Computed values

KV5S8 (C2/m, #12), neutral S monovacancy (site 1 of 4), 28 atoms/cell / HSE06 / net spin moment of the cell 22 μB / largest spin moment on one atom 2.315 μB
AuAlS2 (P42/m), neutral Au vacancy, 32-atom cell / PBEsol (remark: doubtful: the moment doesn't fit the electron count, so bands are partly filled on this k-mesh) / net spin moment of the cell 0.853 μB / largest spin moment on one atom 0.176 μB
beta-Ga2Se3 (Cc, #9), Ca-on-Ga substitution (site 2 of 2), 1 out of 20 / r²SCAN / net spin moment of the cell 1 μB / largest spin moment on one atom 0.293 μB
CsRbTe3 (Cc, #9), Sb-on-Te substitution (5-fold site), 1 out of 18 / AK13 / net spin moment of the cell 1 μB / largest spin moment on one atom 0.285 μB
perovskite YTiO3 (Pnma), Mo substituting for Ti, 1 in 8 / WC (remark: doubtful: the moment doesn't fit the electron count, so bands are partly filled on this k-mesh) / net spin moment of the cell 8.752 μB / largest spin moment on one atom 1.735 μB
In5GaAs4Sb2 (Pmm2), neutral In vacancy (site 1 of 5), 24-atom cell / PBEsol (remark: doubtful) / net spin moment of the cell 0.471 μB / largest spin moment on one atom 0.030 μB
Sn2WMoS8 (P-6m2), Cl substituting for S (site 2 of 4), 12.5% Cl / rVV10 (remark: doubtful: the moment doesn't fit the electron count, so bands are partly filled on this k-mesh) / net spin moment of the cell 0.882 μB / largest spin moment on one atom 0.602 μB
SrPdBi2O6 (R3, #146), Cu-on-Pd substitution, 1 out of 4 / r2SCAN+D3(BJ)-ATM / net spin moment of the cell 3 μB / largest spin moment on one atom 0.987 μB
ZrS3 (P21/m), Ag substituting for Zr, 1 in 8 / r2SCAN+D3(BJ) / net spin moment of the cell 0.999 μB / largest spin moment on one atom 0.148 μB
Cs3ReO4 (Imm2), As substituting for O (5-fold site), 6.25% As / r²SCAN / net spin moment of the cell 0.999 μB / largest spin moment on one atom 0.628 μB
CsRb2MgBr5 (Immm), neutral Br vacancy (next to 2 Mg), 36-atom cell / r²SCAN / net spin moment of the cell 1 μB / largest spin moment on one atom 0.076 μB
GaBP2 (P3m1), neutral Ga vacancy (site 2 of 2), 32-atom cell / PBE0 (remark: doubtful) / net spin moment of the cell 0.500 μB / largest spin moment on one atom 0.082 μB
Cs2TeCl4Br2 (I4/mmm, #139), neutral Cs monovacancy, 36 atoms/cell / r²SCAN (remark: doubtful: the moment doesn't fit the electron count, so bands are partly filled on this k-mesh) / net spin moment of the cell 0.750 μB / largest spin moment on one atom 0.036 μB
KNaLi2S2 (P4mm, #99), neutral Li monovacancy, 24 atoms/cell / r2SCAN+D4 / net spin moment of the cell 1 μB / largest spin moment on one atom 0.218 μB
akimotoite (MgSiO3), Cd-on-Si substitution, 1 out of 8 / r²SCAN / net spin moment of the cell 2 μB / largest spin moment on one atom 0.248 μB
LiTl2SbCl6 (C2/m, #12), Ti-on-Sb substitution, 1 out of 4 / r2SCAN+rVV10 / net spin moment of the cell 1 μB / largest spin moment on one atom 0.865 μB